DFT results

Crystal & System & Functional & Remark & κ$_{lat}$ at 300 K with the defects modeled as pure mass disorder [W m-1 K-1] \\
\hline
zinc-blende silicon carbide & Hf$_{C}$, q = +2, Hf relaxed into a vacancy–Hf_i-like complex, phonon–electron scattering omitted, n$_{def}$ = 1 × 10^20 cm^-3 & PBEsol (partly with r2SCAN force constants) + T-matrix and Boltzmann transport & the same calculation in r2SCAN missed its lab check on dopants that give free carriers; may not be converged in the phonon mesh; from a small supercell, whose images affect the defect strongly & 157 \\